First-principles data

According to r2SCAN meta-GGA, NiRh2B2 (C2/c) has a (ρλ)_max (worst transport axis) of 16.8 ×10⁻¹⁶ Ω m².
At the r2SCAN meta-GGA level, CaLaPt5Ge2 (P4/mmm) shows a perceptual lightness L* of 83, an a* value of 0.00, a CIELAB b* of 6 and a C* of 6.
At the r²SCAN+SOC level, NaSnClF2 (P21/m) shows a r²SCAN energy gap with spin-orbit interaction of 3.87 eV.
According to r2SCAN meta-GGA, TiNbCu4 (Immm) has an absorption cross section per particle volume (C_abs/V) for a small sphere immersed in water, 400 to 700 nm of 12 μm²/μm³ and an absorption cross section per particle volume (C_abs/V) for a small sphere immersed in water, 700 to 1350 nm of 3.0 μm²/μm³.